Calculated properties

Q: What does r2SCAN+rVV10 give for SiCl4 adsorbed on AlN(0001), with three F for every four top Al atoms (coverage 1.00 per nm², intact) (remark: the slab has an unscreened polarization field; at best metastable, as a reacted form is lower in r2SCAN+rVV10; a bond of the surface opens)?
A: The deformation energy of the surface is 2.21 eV, the adsorbate contribution to the deformation energy is 2.86 eV, the interaction energy between the distorted adsorbate and distorted surface is -6.55 eV, the adsorption energy contribution from nonlocal vdW correlation is -0.54 eV, the zero-point vibrational energy difference upon adsorption is 0.04 eV and the highest harmonic ν̃ of the adsorbate is 732 1/cm.

Task: estimate the PBEsol on r2SCAN geometries result for a single Cu impurity atom in a bond-switched amorphous SiO2 network at ordinary density (charge 0 e, most stable site in each amorphous cell, cell-averaged) (remark: not checked against measurements; the glass is a bond-switching model).
Answer: solution energy with respect to elemental bulk Cu 3.79 eV and insertion energy relative to an isolated Cu atom -0.28 eV

Q: What does ωB97M-V//ωB97X-D3(BJ) give for gaseous BH(NMe2)2 (name: bis(dimethylamino)borane) (remark: not checked against measurements)?
A: The adiabatic ionization energy (AIE) is 7.71 eV.

Q: What does PBE0-D3(BJ)/SMD//B3LYP-D4 give for the silicon nitride wet-etch step in which water, aided by H2SO4, cleaves the Si-N bond of the model cluster Si(NH2)2(OH)-NHSiH3 in aqueous solution (associative route in 1 M pre-associated etchant with 3 extra explicit solvent waters, an alternative to the lowest-lying route located) (remark: this method missed its lab check; ωB97M-V's Si-N barriers are far below those from measured etch rates)?
A: The Gibbs free energy barrier at 25 °C (largest rise from the reactants or any preceding minimum) is 42.2 kJ/mol.

Q: What does CCSD(T)-corrected RPA+rSE//r2SCAN+rVV10 give for HfCl4 adsorbed on β-Si3N4(0001) with 6.0 Cl and 6.0 NH per nm² (coverage 0.67 per nm², intact) (remark: not checked against measurements)?
A: The adsorbate binding energy E_b (more negative = stronger binding) is -0.35 eV.

Q: What does rev-vdW-DF2 give for Ir(111) with adsorbed CHCHCHCHC (remark: this method missed its lab check)?
A: The formation energy w.r.t. CH4(g) + H2(g) is 4.00 eV.

Q: What does DD-PBE0 give for the +2 charge state of the peroxide created when holes self-trap in amorphous In2O3 (within a few angstroms of a valence-band-edge oxygen atom, originally with indium neighbors at 2.03, 2.07 and 2.07 Å, Fermi energy at the conduction band edge, with respect to the perfect film) (remark: a learned potential made the glass; not checked against measurements, and a related check on crystals missed; one site in one model)?
A: The formation energy at charge +2 is 2.64 eV.

Task: estimate the DFT-r2SCAN result for layered hexagonal (held flat) ZnO with Ca on 50% of the cation sites (stress-free, one quasi-random Zn24Ca24O48 cell) (remark: not checked against measurements).
Answer: relative energy with respect to the wurtzite phase 27.2 meV per formula unit

Q: What does LAK on r2SCAN geometries give for an O atom (bonded to 1 In and 2 Ga at 1.84 to 2.34 Å) in amorphous In-Ga-Zn oxide (In:Ga:Zn = 4:2:3) (defect-free, quenched sample 5) (remark: such values missed their lab check; a learned potential made the glass)?
A: The C_Q(¹⁷O) is 5.02 MHz.

Q: What does r2SCAN+rVV10 give for a Zn atom (in C2H5Zn; bonded to C, and to 3 Mo of the surface) of reacted ZnEt2 (split into C2H5Zn (on Mo) and C2H5 (on Mo)) on O(2×1)/Mo(110) with threefold-hollow adsorption at θ_O = 0.5 (adsorbate coverage of 0.89 per nm²) (remark: other products may be lower)?
A: The internuclear distance of the zinc-carbon bond is 1.95 angstrom, the shortest Zn–Mo bond length to the surface is 2.74 angstrom, the longest adsorbate–surface Zn–Mo bond is 2.86 angstrom and the Δz above the uppermost heavy atom of the adsorbate-free surface is 1.1 angstrom.

Task: estimate the ωB97X-D3(BJ) result for gaseous phenol.
Answer: C-O bond distance 1.370 angstrom, O-H bond distance 0.964 angstrom, bond distance R(C-C) 1.398 angstrom and C-H bond distance 1.095 angstrom

Task: estimate the transition-state theory on rev-vdW-DF2 result for an adsorbed N monomer on the clean (001) surface of beta-Mo2N (remark: the same calculation in r2SCAN+rVV10 missed its lab check on barriers).
Answer: single-path hopping rate in the second most favorable direction at 25 °C 1.9e-27 s⁻¹, single-path hopping rate in the second most favorable direction at 100 °C 1.6e-19 s⁻¹, single-path hopping rate in the second most favorable direction at 250 °C 1.6e-10 s⁻¹ and single-path hopping rate in the second most favorable direction at 400 °C 1.6e-05 s⁻¹

Q: What does r2SCAN+rVV10 give for a (100)-oriented tetragonal Hf0.5Zr0.5O2 film (P42/nmc) sandwiched between short-circuited titanium-terminated TiN(111) electrodes (8 cation planes thick, ordered alloy, clamped to the polar phase's lattice, pseudocubic indices, fourfold axis in the plane along the polar phase's long axis, rock-salt TiN strained to fit the film, abrupt single-domain model) (remark: not checked against measurements)?
A: The normal component of the zero-field polarization for the geometry of the film's central layers, measured from centrosymmetric cubic fluorite is 0.2 μC/cm², the electric displacement at the centre of the film is 0.2 μC/cm² and the ε_zz at the film center (relative to bulk at the same in-plane lattice) is 0.0 %.

Q: What does harmonic transition-state theory on optB88-vdW//rev-vdW-DF2 give for CCC* dissociation into C2* and C* on the Ni/Si-terminated NiSi(111) surface (remark: the same calculation in rev-vdW-DF2 missed its lab check on barriers; the surface itself rearranges; a much lower path may exist)?
A: The 300 °C reverse rate constant per site at unit coverages, log10(k/s⁻¹) is -2.6.

Task: estimate the DFT-r2SCAN result for Ca-doped polar orthorhombic Hf0.5Zr0.5O2 (Pca2₁) with Ca on 6.25% of cation sites and charge-compensating vacancies on 3.12% of O sites (Hf15Zr15Ca2O62 SQS (one configuration), (001) film, in-plane strain 0% biaxial, single domain, long axis labelled 1, polarization axis labelled 3 with its sense taken from the fluorite parent) (remark: not checked against measurements).
Answer: elastic constant C44 83 GPa, elastic constant C55 73 GPa and elastic constant C66 104 GPa

Q: What does DFT (LDA) give for the 8-formula-unit SrTiO3 perovskite supercell with 4 La substituted for Sr and 4 Ga for Ti (one special quasirandom structure, stress-free) (remark: not checked against measurements)?
A: The formation energy relative to 0.5 perovskite SrTiO3 + 0.5 perovskite LaGaO3 is 5.3 meV per formula unit.

Task: estimate the HISS result for the B_Si-Vac_Si complex in c-Si (total spin moment of 0 μB in the +1 charge state and 1 μB in the 0 charge state) (remark: such values missed their lab check).
Answer: E_em for electron capture at q = +1 (vertical, if radiative) 0.95 eV, vertical photoionization energy for electron emission from charge state 0 1.27 eV, photon energy of vertical emission on hole capture at charge 0, if radiative 0.15 eV and Franck-Condon photoionization energy for hole release from charge +1 0.47 eV

Task: estimate the PBEsol ΔSCF on r2SCAN+rVV10 geometries result for a C atom (in C4H11O2Si; bonded to 2 H and 2 C) of the adsorbed product of the step O-Si(nPr)(OMe)2* + H2O → O-Si(nPr)(OH)(OMe)* + MeOH (earlier: Si(nPr)(OMe)3 binds at O-H and loses OMe as MeOH) on amorphous SiO2 surface at a coverage of 4.1 OH per nm² (adsorbate coverage of 0.69 per nm²) (remark: its lab check passed, but had no case like this; one small patch, and a learned potential made the glass; the surface is metastable, as it has a lower form; the product may have lower forms).
Answer: E_B(C 1s) (adsorbate-free surface E_vac = 0, calibrated to one experimental line) 290.04 eV

Q: What does r2SCAN with a full core hole give for an O atom (neighbours Ga at 1.83 Å (which has 4 O), Ga at 1.83 Å (4 O), In at 2.27 Å (6 O)) in amorphous InGaO_x (In/Ga = 1/1) (defect-free quenched configuration #3, spectral broadening 1 eV, measured ZnO peak used as the energy calibration standard) (remark: such values missed their lab check; a learned potential made the glass)?
A: The oxygen K-edge XAS onset (0.25 Mb cross-section threshold) is 532.11 eV, the absorption-weighted mean photon energy ⟨E⟩ at the O K edge from 528 to 548 eV is 538.64 eV, the O K-edge XANES peak energy (peak 1 of 3) is 534.4 eV, the O K-edge NEXAFS peak energy (2nd peak out of 3) is 537.3 eV and the oxygen K-edge NEXAFS peak position (3rd peak out of 3) is 540.0 eV.

Q: What does DFT-r2SCAN give for an In atom (bonded to 5 O at 2.03 to 2.23 Å) in underdense amorphous InGaZnO4 of density 4.75 g/cm³ (pristine, quenched model 2) (remark: such values missed their lab check, which had only other elements; a learned potential made the glass)?
A: The ¹¹⁵In quadrupolar coupling constant C_Q is 411 MHz and the asymmetry parameter of the nuclear quadrupole interaction is 0.36.

Task: estimate the DFT-r2SCAN result for a Zn atom (neighbours O at 1.92, 1.98 and 1.99 Å; H at 1.71 Å; nearest metal Zn at 3.01 Å; 1.71 Å from the defect) at an O vacancy holding two H (charge +1; as two H on metals; the missing O was bonded to 4 Zn; nearest metals Zn at 1.8 Å, Zn at 1.9 Å, Zn at 1.9 Å, Zn at 2.1 Å and Ga at 3.5 Å) in amorphous In-Ga-Zn-O (In:Ga:Zn = 5:1:6) (remark: a learned potential made the glass; the structure isn't a minimum in HSE06; the isotropic part lacks core polarization; this form is never the stable one in HSE06).
Answer: isotropic ⁶⁷Zn hyperfine coupling constant 17.2 MHz, principal ⁶⁷Zn hyperfine coupling constant of smallest magnitude 11.9 MHz, principal ⁶⁷Zn HFCC (middle in magnitude) 12.9 MHz and zinc-67 principal hyperfine parameter A of largest magnitude 26.7 MHz

Task: estimate the DFT-HSE06 result for a Si DB (back bonds: 2 Ge, 1 O) near the HfO2/SiO2/Si0.75Ge0.25(001) interface (Si0.75Ge0.25 pseudomorphic to Si) (0.4 Å into the Si0.75Ge0.25 from interface 4, the lower (001) face of Si0.75Ge0.25 against SiO2, total charge 0, reaction: Si-F + H2O → Si-OH + HF) (remark: one path at one site in one model; not checked against measurements).
Answer: barrier height for the reverse reaction 0.42 eV

Task: estimate the B3LYP-D4/C-PCM result for the intermediate in the aqueous cleavage of the Si-O bond of Si(OH)3-OSiH3 (a cluster model of SiO2) by acetic acid (3 further explicit waters, etchant at 1 mol/L, associative path; at this point: adduct).
Answer: r(Si–O_leaving) 1.745 angstrom

Q: What does PBEsol on r2SCAN+rVV10 geometries give for a vacancy of O at the 180° domain wall on (100) in polar orthorhombic (Pca21) ZrO2 (with the tetragonal pattern reversed and the polar layers in register, charge +2, defect at (0.25, 0.75, 0.25) of the non-polar parent's cell, 3-fold O site, one defect per 51 Å² of wall) (remark: not checked against measurements; the wall slides freely from some places; the wall is held partway through a step, so it depends on the defects' spacing; uncorrected for its images' field, which can attract the wall)?
A: The energy of attraction between the defect and the domain wall (negative if they repel) is 1.001 eV.

Q: What does DD-RSH-CAM give for Zn_i in diamond-cubic Ge (space group Fd-3m) (remark: an unsure finite-size correction; a lower state may be missing; this method missed its lab check on levels)?
A: The ZPL for capture of a valence-band hole (initial charge state 0) is 0.43 eV, the lattice reorganization energy λ (h⁺ capture, initial q = 0) is 0.04 eV, the E_em (radiative h⁺ capture, initial charge 0) is 0.39 eV and the emission bandwidth at 300 K for hole capture by a center of charge 0 is 0.11 eV.

Task: estimate the rev-vdW-DF2 result for the dissociation of adsorbed SiH3SiH2SiH2 into adsorbed SiH3SiH2 and SiH2 on Si-terminated hexagonal MoSi2(10-11) (remark: this method missed its lab check; a bond is so stretched that an adsorbate may be little more than its pieces; the saddle has no imaginary mode on a rigid slab; a lower path, on which other bonds change too, may exist; the barrier may be far too high, as the path may not begin at the reactant's lowest pose).
Answer: forward barrier E_a,fwd, referenced to the adsorbed reactant 0.54 eV

Task: estimate the DFT-r2SCAN result for an O atom (bonded to 3 In and 1 Zn; 3.20 Å from the defect) at interstitial H (charge +1; as a hydroxyl; nearest metals Zn at 2.3 Å, Zn at 2.3 Å, Zn at 2.5 Å, Zn at 2.5 Å and In at 2.6 Å) in amorphous InZnO_x (In/Zn = 1/3) (remark: such values missed their lab check; a learned potential made the glass).
Answer: C_Q(¹⁷O) -1.71 MHz and asymmetry parameter of the nuclear quadrupole interaction 0.30

Task: estimate the PBEsol (partly with r2SCAN force constants) + T-matrix and Boltzmann transport result for Si_Ga in wurtzite GaN (space group P63mc) ([defect] = 1×10²⁰ cm⁻³, q = +1, ignoring scattering from mobile carriers) (remark: the same calculation in r2SCAN missed its lab check on dopants that give free carriers; the defect's scattering is probably a little low).
Answer: average phonon-defect relaxation rate 1/τ at 1 THz, force-constant change only 0.0096 ns⁻¹, average phonon-defect relaxation rate 1/τ at 1.5 THz, force-constant change only 0.050 ns⁻¹, average phonon-defect relaxation rate 1/τ at 2 THz, force-constant change only 0.17 ns⁻¹, average phonon-defect relaxation rate 1/τ at 3 THz, force-constant change only 1.1 ns⁻¹, average phonon-defect relaxation rate 1/τ at 4 THz, force-constant change only 5.5 ns⁻¹ and average phonon-defect relaxation rate 1/τ at 6 THz, force-constant change only 26 ns⁻¹

Q: What does DFT-r2SCAN give for rhombohedral Al2O3 (space group R-3c) (corundum structure, (0001)[2-1-10] shear, all other stress components relaxed)?
A: The d(Al–O) of the most stretched bond at shear strain γ = 0% is 1.967 angstrom, the d(Al–O) of the most stretched bond at shear strain γ = 1.4% is 1.985 angstrom, the d(Al–O) of the most stretched bond at shear strain γ = 3.5% is 2.015 angstrom, the d(Al–O) of the most stretched bond at shear strain γ = 7% is 2.073 angstrom, the d(Al–O) of the most stretched bond at shear strain γ = 10.5% is 2.146 angstrom and the d(Al–O) of the most stretched bond at shear strain γ = 14% is 2.244 angstrom.

Task: estimate the optB88-vdW//rev-vdW-DF2 result for SiO on Al/Rh-terminated RhAl(110) (remark: the same calculation in rev-vdW-DF2 missed its lab check on binding energies).
Answer: harmonic free energy of adsorption at 10 Pa and 200 °C -1.48 eV, harmonic free energy of adsorption at 10 Pa and 300 °C -1.23 eV and harmonic free energy of adsorption at 10 Pa and 400 °C -0.98 eV

Q: What does DFT (LDA) give for Sr-doped polar orthorhombic ZrO2 (Pca2₁) with Sr on 3.12% of cation sites and charge-compensating vacancies on 1.56% of O sites (Zr31SrO63 SQS (one configuration), (111) film, in-plane strain +3% biaxial, single domain, long axis labelled 1, polarization axis labelled 3 with its sense taken from the fluorite parent) (remark: not checked against measurements)?
A: The elastic constant C11 is 283 GPa, the elastic constant C22 is 364 GPa, the elastic constant C33 is 370 GPa, the elastic constant C23 is 118 GPa, the elastic constant C13 is 91 GPa and the elastic constant C12 is 114 GPa.

Task: estimate the LAK on r2SCAN geometries result for an O atom (bonded to 3 In and 1 Zn; 3.14 Å from the defect) at an O vacancy (charge 0; the missing O was bonded to 4 In; nearest metals In at 2.0 Å, In at 2.0 Å, In at 2.5 Å, In at 3.0 Å and Zn at 3.4 Å) in amorphous In-Ga-Zn oxide (In:Ga:Zn = 10:1:1) (remark: such values missed their lab check; a learned potential made the glass; it may ionize in a larger cell).
Answer: C_Q(¹⁷O) 1.92 MHz